When Cd2Si2P3As in C2 is calculated with HSE06 hybrid DFT, the formation energy is -0.26 eV per atom.

We ran r2SCAN meta-GGA on the point defect Fe_Ge in hexagonal germanium(IV) oxide (1 of 9 replaced) and found that its calculated HOMO-LUMO gap is 1.014 eV.

When the point defect Ir_Pd in Pd2In3 in P-3m1 (1 of 12 replaced) is calculated with r2SCAN meta-GGA, the lattice parameter a is 4.546 Å, the unit-cell parameter c is 5.563 Å, the mean dopant-site bond length (CN = 11) is 2.878 Å and the volume change per atom is -0.195 %.

When the point defect Cu_Pt in Pt2Ni3 in I4/mmm (1 of 10 replaced) is calculated with DFT (PBEsol), the N(E) within ~0.4 eV of EF is 1.502 states/eV per atom, the spin polarization around the Fermi energy is -43.50 %, the net spin magnetization integrated over the cell is 11.43 μB and the largest local magnetic moment (spin contribution) is 0.709 μB.

We ran HSE12s on the (110) surface plane of Ag2CuIn4 in C2/m (t_film = 12.2 Å) and found that its calculated VBM–CBM gap is 0.00 eV.

When the point defect N_S in Na2BeS2 in C2/c (1 of 12 replaced) is calculated with HSE06 hybrid DFT, the calculated widest band gap in the vicinity of the Fermi level is 2.326 eV, the calculated HOMO-LUMO gap is 2.326 eV, the net spin magnetization integrated over the cell is 1 μB and the largest local magnetic moment (spin contribution) is 0.534 μB.

We ran HISS on CoAlCl6 in C2 and found that its calculated VBM–CBM gap is 4.08 eV.

We ran r²SCAN+rVV10 on the (010) surface plane of Cd3Se2Te in Cc (t_film = 11.4 Å) and found that its ionisation energy is 5.78 eV.

We ran HSE06 hybrid DFT on MnNiS2O8 in P-3m1 and found that its net spin moment is 0.58 μ_B/atom.

We ran HSE06 hybrid DFT on a slab cut parallel to the (311) plane of dilithium oxide (thickness: approx. 14 Å) and found that its calculated VBM–CBM gap is 3.90 eV.

We ran HSE12s on Hf3Ti3C2N4 in P3m1 and found that its N(E) within ~0.4 eV of EF is 0.256 states/eV per atom.

When the point defect Mn_Co (site 1 of 2) in FeCo3Ni12 in P4/mmm (doped with 8.33% manganese) is calculated with r2SCAN meta-GGA, the N(E) within ~0.4 eV of EF is 0.920 states/eV per atom, the spin polarization around the Fermi energy is -70.40 %, the net spin magnetization integrated over the cell is 72.45 μB and the largest local magnetic moment (spin contribution) is 3.649 μB.